DFT results

Formula; Space group; Case; Method; Remark; Lattice contribution to the thermal conductivity at 300 K, maximum over all directions (Boltzmann transport, HSE06) [W/m-K]; Isotopically pure mean κL at 300 K (HSE06, BTE) [W/m-K]; HSE06 lattice thermal conductivity in the a direction at 300 K from the phonon BTE [W/m-K]; BTE-calculated LTC along the b axis at 300 K using HSE06 [W/m-K]; Lattice part of the thermal conductivity parallel to c at 300 K (Boltzmann transport theory, HSE06 hybrid DFT) [W/m-K]
MoO(SO4); P4/n; temperature: 300; HSE06; without scattering by spins; 15.78; 14.38; 15.78; 15.78; 10.75